DFT results

1. Hf3Ti3Ge2Si [P-62m], (10-10) surface, 6.0 Å film: HSE06 work function 3.91 eV
2. Pd2InSb [P21/c], (100) surface, 7.9 Å film: PBEsol work function 4.41 eV
3. Ba2AuO4 [I4/mmm], (001) facet, 19.3 Å film: HSE12s (remark: doubtful) work function 3.11 eV
4. ScZrRu2 [Fm-3m], (110) facet, 9.0 Å film: PBEsol work function 4.15 eV
5. PtAu4Ag4 [I4/mmm], (001) facet, 4.1 Å film: HSE06 (remark: doubtful) work function 4.82 eV
6. YIrSi [Pnma], (010) facet, 8.4 Å film: PBEsol work function 3.80 eV
7. ScPtGe [Pnma], (001) surface, 7.4 Å film: HSE03 work function 3.54 eV
8. LaAlSi2 [P-3m1], (11-20) facet, 10.4 Å film: r2SCAN+SOC work function 3.57 eV
9. TiTaMoRh [F-43m], (110) facet, 4.4 Å film: MGGAC work function 4.46 eV
10. Sr2CaAu [Pnma], (001) facet, 10.7 Å film: PBEsol work function 2.56 eV
11. Y2Sc2AlN5 [C2/m], (100) facet, 14.1 Å film: PBEsol work function 2.97 eV
12. TiMnFePt [F-43m], (110) facet, 6.4 Å film: PBEsol (remark: doubtful) work function 4.63 eV